AlAs in F-43m, coherent twin boundary on (111), a rotation twin
functional: HSE06 on r2SCAN geometries
remark: not checked against measurements
planar fault energy: 10.3 mJ/m²

zincite (ZnO), Si_Zn–V_Zn pair, q = +1, S = 1/2, approximately C1 symmetry
functional: DD-PBE0 on HSE06 geometries
total spin population on the O atoms: 0.98 electrons
total spin population on the Si atoms: 0.00 electrons
total spin population on the Zn atoms: 0.02 electrons

cubic Al in No. 225, cleavage through a sheet of Cu on Al sites in the (111) plane, Cu coverage 3.63 atoms nm⁻² or 1 per 4 primitive 1×1 cells, no net cell charge, cleavage through a 2.30 Å interlayer gap
functional: RPBE on rescaled r2SCAN geometries
remark: not checked against measurements
change in unrelaxed cleavage energy per Cu atom with respect to the pristine crystal: 0.09 eV
rigid-block cohesive strength estimated at the separation of maximum traction in r2SCAN: 11.5 GPa
relative change in maximum cleavage stress with respect to the pristine crystal, estimated at the separation where the r²SCAN traction peaks: 6.7 %

Eu-substituted polar orthorhombic HfO2 with Eu on 6.25% of cation sites and 1.56% of the O sites vacant to compensate it, fully relaxed, single Hf30Eu2O63 SQS
functional: LDA
remark: not checked against measurements
Hill-averaged bulk modulus: 226 GPa
G_H: 109 GPa

gaseous Mo(iPrCp)2H2
functional: PBE0-D3(BJ)
d_min(Mo-C), central atom to ligand: 2.224 Å
longest center-to-ligand Mo-C distance: 2.342 Å
distance from the central Mo to the ligand H atom: 1.675 Å
IAO charge on the central Mo: 0.65 e
q_Bader(Mo), central atom: 1.29 e

Si-I, Mg_Si defect, charge 0, spin 1, about C3v symmetry, nucleus: Mg with 4 Si at 2.49 to 2.61 Å, part of the defect, 2.58 Å from the atom with the most spin
functional: HSE06
remark: the isotropic part lacks core polarization
isotropic hyperfine constant a(²⁵Mg): 4.74 MHz
dipolar hyperfine constant b(²⁵Mg) with A∥ = a + 2b: 1.67 MHz

adsorbate-free Mo(110), surface Mo atom (bonded to 10 Mo, and to Cl of the adsorbate; level with the adsorbate-free surface's top heavy atom; one of 6 alike) beside reacted Cl2 (split into 2 × Cl (on Mo)), adsorption density 0.89 nm⁻²
functional: r2SCAN ΔSCF on r2SCAN+rVV10 geometries
remark: other products may be lower
Mo 3d5/2 core-level binding energy relative to E_F (calibrated against one experimental peak): 227.74 eV
ΔBE(Mo 3d5/2) vs. the substrate peak: -0.15 eV
ΔBE_initial(Mo 3d5/2) vs. substrate peak: 0.01 eV
core-hole screening contribution to the Mo 3d5/2 BE shift relative to the substrate signal: -0.16 eV

overall reaction IrF6(g) + 4 Al(CH3)3(g) = IrAl(s) + 3 Al(CH3)F2(g) + 9 CH3(g)
functional: CCSD(T) with measured sublimation enthalpies and rev-vdW-DF2's formation energy of the solid
enthalpy of reaction at 298 K: -2.98 eV

beta-Si3N4, O_N–O_i pair, Cs-symmetric defect, net charge 0
functional: RPBE at r2SCAN's lattice
average O–Si bond length (2 bonds) for the defect O atom farther from its nearest Si: 1.656 Å
d_min(O–Si) at the defect: 1.637 Å

clean copper (111) surface, bis(cyclopentadienyl)ruthenium adsorbed, cell footprint 0.88 nm²
functional: transition-state theory on r2SCAN+rVV10
activation energy of non-dissociative desorption at 250 °C (Arrhenius): 0.71 eV
log10(ν_des / s⁻¹) for desorption of the intact molecule at 250 °C: 15.9
common logarithm of k_des in s⁻¹ for the molecularly adsorbed species leaving intact at 150 °C: 7.4
common logarithm of k_des in s⁻¹ for the molecularly adsorbed species leaving intact at 250 °C: 9.0
common logarithm of k_des in s⁻¹ for the molecularly adsorbed species leaving intact at 350 °C: 10.1
common logarithm of k_des in s⁻¹ for the molecularly adsorbed species leaving intact at 450 °C: 10.9

Ti(HCl)NCl3/TiN(100) with mixed N/Ti termination
functional: RPBE//rev-vdW-DF2
remark: the same calculation in rev-vdW-DF2 missed its lab check; some starts fell apart, so it may be short-lived
formation energy relative to Ti(s), HCl(g), NH3(g) and H2(g): -4.94 eV

alpha-Al2O3 in No. 167, Mo_Al defect, direction-averaged, q = +3, n_def = 1e20 cm⁻³, carrier-phonon scattering not included
functional: PBEsol (partly with r2SCAN force constants) + T-matrix and Boltzmann transport
remark: the same calculation in r2SCAN missed its lab check on dopants that give free carriers; the defect's scattering is probably a little low; may not be converged in the phonon mesh
κ_L (300 K, defect IFC perturbation only): 28.1 W/(m·K)

single Na atom on a free-standing 1H-MoS2 sheet one layer thick, with one S vacancy on its upper face, stretched 4% biaxially, at its adsorption site for approach from above, sheet supercell of 80 atoms
functional: r2SCAN+rVV10
energy of the highest occupied state referenced to the atom-side vacuum level: -5.29 eV
E_LUMO − E_vac (atom side): -4.65 eV

N on O's site in amorphous Ga-Zn oxide (Ga:Zn = 1:5), mean over 5 sites with 4 Zn around the replaced O
functional: HSE06
remark: a learned potential made the glass; not checked against measurements, and a related check on crystals missed
(+1/-1) defect level above the top of the valence band: 1.39 eV

formation of [RuF6]²⁻ from [RuF5(H2O)]⁻ and F⁻ with loss of H2O in aqueous solution
functional: LC-ωPBE-D3(BJ)/SMD//B3LYP-D4 with no outer waters
remark: the same calculation in ωB97M-V/SMD missed its lab check; the method's mean absolute error on like measurements is 8.8 log units
log K for binding at 25 °C: 13.1

non-crystalline SiO2 carrying 4.1 OH per nm² of surface, C atom (in C8H20HfO4; bonded to 3 H and C; C-C 1.51 Å) of reacted Hf(OEt)4 (split into C6H15HfO3 (on O) and C2H5O (on Si)), adsorption density 0.34 nm⁻²
functional: HSE06 ΔSCF on r2SCAN+rVV10 geometries
remark: its lab check passed, but had no case like this; one small patch, and a learned potential made the glass; the surface is metastable, as it has a lower form; other products may be lower
C 1s XPS peak position on a binding-energy scale zeroed at the adsorbate-free surface's vacuum level and calibrated with one measured line: 290.78 eV

gaseous Fe(CO)(NO), name: carbonyl(nitrosyl)iron
functional: binary-encounter-Bethe (BEB) theory on Hartree-Fock orbitals with an ωB97M-V threshold
remark: not checked against measurements; its ionization threshold is unsure; Hartree-Fock's electronic state may differ from DFT's; spin-contaminated
Maxwellian electron-impact ionization rate coefficient at T_e = 2 eV: 3e-16 m³/s
Maxwellian electron-impact ionization rate coefficient at T_e = 3 eV: 1.7e-15 m³/s
Maxwellian electron-impact ionization rate coefficient at T_e = 5 eV: 9.6e-15 m³/s
Maxwellian electron-impact ionization rate coefficient at T_e = 10 eV: 4.9e-14 m³/s

Ba-substituted polar orthorhombic HfO2 with Ba on 3.12% of cation sites and 1.56% of the O sites vacant to compensate it, (001) layer strained biaxially by -1%, random alloy modelled by a single Hf31BaO63 SQS, no domain walls, long axis as 1 and polarization direction as 3, fluorite taken as the nonpolar reference
functional: LDA
remark: not checked against measurements
elastic constant C44: 95 GPa
elastic constant C55: 99 GPa
elastic constant C66: 137 GPa

gaseous Bi(SiMe3)Cl2
functional: PBE0-D3(BJ)
electric dipole moment: 4.38 D
highest occupied molecular orbital (HOMO) energy: -6.69 eV
calculated HOMO-LUMO energy gap: 4.68 eV
vibrational zero-point energy: 297.9 kJ mol⁻¹
standard molar entropy at 298 K: 481 J/(mol K)
strongest infrared absorption peak, harmonic wavenumber: 857 cm⁻¹

Ru(0001), with a quarter layer of O in hcp hollows (2×2), surface Ru atom (bonded to O and 9 Ru, and to Pt of the adsorbate; 1.1 Å below the adsorbate-free surface's top heavy atom; one of 2 alike) beside the adsorbed product of the step Pt(MeCp)Me3 → Pt(MeCp)Me2* + Me*, coverage 0.99 per nm²
functional: r2SCAN ΔSCF on r2SCAN+rVV10 geometries
remark: its lab check passed, but had no case like this; the product may have lower forms
Ru 3d5/2 core-level binding energy relative to E_F (calibrated against one experimental peak): 280.20 eV
ΔBE(Ru 3d5/2) vs. the substrate peak: 0.20 eV
ΔBE_initial(Ru 3d5/2) vs. substrate peak: 0.23 eV
core-hole screening contribution to the Ru 3d5/2 BE shift relative to the substrate signal: -0.03 eV

bare W(110) versus 4H-SiC(0001), with one OH on each top Si atom, initial uptake of tetrakis(dimethylamido)hafnium after the inhibitor aniline (100 Pa; a full layer wherever it stays), precursor gas at 10 Pa
functional: transition-state theory on optB88-vdW//r2SCAN+rVV10 (no better than guessing on published processes)
remark: r2SCAN+rVV10 missed its lab check on sticking probabilities; first steps on ideal surfaces, not a film's selectivity; this approach missed its lab check on selectivity; uptake on W(110) is rough; uptake on hydroxylated SiC may be too high
log₁₀ of the uptake-rate ratio of W(110) to hydroxylated SiC at 150 °C: -4.1
log₁₀ of the uptake-rate ratio of W(110) to hydroxylated SiC at 250 °C: -5.4
log₁₀ of the uptake-rate ratio of W(110) to hydroxylated SiC at 350 °C: -5.2

pseudomorphic Zn on V(100), 2 monolayers
functional: r2SCAN+rVV10
remark: the slab's magnetism may be an artefact
surface work function: 4.35 eV
nearest-neighbor distance from the first layer to substrate V: 2.67 Å
net Bader charge per atom of the first layer: -0.39 e
unsigned Hirshfeld spin moment per atom in the outermost layer: 0.00 μ_B

gaseous AlMe(hfac), name: (hexafluoroacetylacetonato)(methyl)aluminium
functional: ωB97M-V//ωB97X-D3(BJ)
carbon 2p content of the orbital vacated by vertical electron removal: 69 %
oxygen 2p content of the orbital vacated by vertical electron removal: 21 %
fluorine 2p content of the orbital vacated by vertical electron removal: 5 %
fraction of the vertically ionized orbital outside the occupied free-atom shells: 4 %
√⟨r²⟩ of the orbital emptied upon vertical ionization: 1.9 Å

MgO:Be (rock salt, 1 Be_Mg in 16 f.u.), (111) film clamped to the lattice of NbN, space group Cm, pseudocubic axes a ≤ b ≤ c
functional: LDA
remark: not checked against measurements
length of lattice vector a: 4.259 Å
unit-cell dimension b: 4.270 Å
c: 4.270 Å
volume per formula unit: 19.36 Å3
maximum absolute deviation of the lattice angles α, β, γ from 90°: 2.7 deg

bare Co(0001) substrate, ordered monolayer of the thiol C11H24S (R-SH → RS* + ½ H2, R = undecyl), grafting density 5.44 molecules/nm², 2 per simulation cell
functional: optB88-vdW on rev-vdW-DF2 geometries
remark: this kind of calculation missed its lab check; such changes were mostly too negative; noisy by about 0.05 eV
change in work function after coating (Δφ): -1.68 eV

monoclinic InGaZnO4 in No. 10, B_i diffusion, with its cations ordered, path: the lowest for long-range travel along one line, charge +3
functional: HSE06
remark: a rival form or path lies close; not checked against measurements
minimum eigenvalue of ΔP_ij = P_ij(saddle) − ⟨P_ij(ground state)⟩, averaged over orientations, P being the elastic dipole tensor (positive for expansion): -0.8 eV
middle principal value of the elastic dipole difference between the transition state and the orientational average of the ground state, positive for expansion: 3.8 eV
maximum eigenvalue of the elastic dipole difference P_saddle − ⟨P_gs⟩, with ⟨ ⟩ the average over orientations (positive = expansive): 6.0 eV

gas-phase reaction Ge(OiPr)2 → Ge(OH)(OiPr) + propene
functional: transition-state theory on ωB97M(2)//PBE0-D3(BJ)
remark: not checked against measurements
log10 of the high-pressure-limit unimolecular rate constant k∞ in s⁻¹ at 200 °C: -14.7
log10 of the high-pressure-limit unimolecular rate constant k∞ in s⁻¹ at 300 °C: -9.7
log10 of the high-pressure-limit unimolecular rate constant k∞ in s⁻¹ at 400 °C: -6.2

B in place of one Co atom 0.9 Å below the Co/Si-terminated CoSi(100) surface, B relaxes off the site
functional: rev-vdW-DF2
remark: this method missed its lab check on pure metals; the clean slab may be magnetic
substitution energy ΔE_sub (B source: BH3 gas minus 3/2 H2, Co sink: bulk ferromagnetic Co): 1.27 eV

bare NiSi(010), in the setting Pnma, whose b is the shortest axis, surface Ni atom (bonded to 4 Si, and to Cl and Ta of the adsorbate; 0.4 Å above the adsorbate-free surface's top heavy atom) beside reacted TaCl5 (split into Cl3Ta (on Ni and Si) and 2 × Cl (on Si)), coverage 0.89 per nm²
functional: r2SCAN on r2SCAN+rVV10 geometries
remark: the thin slab distorts; the surface is metastable, as it has a lower form; other products may be lower
Q_Bader of Ni (ground state): -0.33 e
QTAIM charge of Ni in the presence of the core hole, including the hole's charge: 0.04 e

elementary step CH3CO* → CH3C* + O* on CH3C-precovered Rh(111) (6.0 CH3C/nm²), 1.01 nm² of surface per periodic cell
functional: rev-vdW-DF2
remark: this method missed its lab check on clean surfaces' barriers
transition-state energy relative to the adsorbed reactant: 1.68 eV
activation energy of the reverse reaction from the separately adsorbed products: 1.67 eV
ΔE_TS relative to the clean surface (gas-phase reference for both): 0.63 eV

reaction Rh(acac)* → Rh* + acac* on Al/Rh-terminated RhAl(110), acac: acetylacetonate
functional: harmonic transition-state theory on rev-vdW-DF2
remark: this method missed its lab check on barriers; an earlier saddle may be higher
base-10 logarithm of the forward reaction rate constant in s⁻¹ at 200 °C: 2.1
base-10 logarithm of the forward reaction rate constant in s⁻¹ at 300 °C: 4.2
base-10 logarithm of the forward reaction rate constant in s⁻¹ at 400 °C: 5.6
lg(k_rev/s⁻¹) at 300 °C, site-normalised, unit coverages: 7.1

near-interface C dangling bond backed by three Si, SiO2 on the polar faces of 4H-SiC, model 3, C-face (000-1) 4H-SiC under study at interface 2 with SiO2, defect depth 1.0 Å in the 4H-SiC
functional: HSE06
remark: one site in one model; one charge is only metastable; this method failed its lab check
+1/0 CTL referenced to the 4H-SiC VBM: -0.13 eV
E_C − E(+1/0) for 4H-SiC: 3.26 eV
E_t − E_v (+1/0), a-SiO2: 2.52 eV
E_CBM(a-SiO2) − ε(+1/0): 4.95 eV